DFT results

Mg3ZnO4 in Pmmm, -2% uniaxial strain along [010] | HSE06+BSE | index of refraction n at a wavelength of 589 nm accounting for electron-hole attraction 1.908